Calculated properties

transition-state theory on PBEsol with r2SCAN+rVV10's prefactor run on single Ni adatom at a close-packed step on the Cu(100) surface (remark: the same calculation in r2SCAN+rVV10 missed its lab check on barriers) finished: hop frequency per pathway on the terrace at 25 °C = 0.016 s⁻¹, hop frequency per pathway on the terrace at 100 °C = 12 s⁻¹, hop frequency per pathway on the terrace at 250 °C = 25000 s⁻¹, hop frequency per pathway on the terrace at 400 °C = 1.7e+06 s⁻¹
transition-state theory on PBEsol with r2SCAN+rVV10's prefactor run on single In adatom at a triangular-microfacet step edge (B step) on the (111) face of Al (remark: the same calculation in r2SCAN+rVV10 missed its lab check on barriers; only a scale, as the barrier is under 3 kT) finished: hop frequency per pathway on the terrace at 25 °C = 2.2e+11 s⁻¹, hop frequency per pathway on the terrace at 100 °C = 3e+11 s⁻¹, hop frequency per pathway on the terrace at 250 °C = 4.4e+11 s⁻¹, hop frequency per pathway on the terrace at 400 °C = 5.3e+11 s⁻¹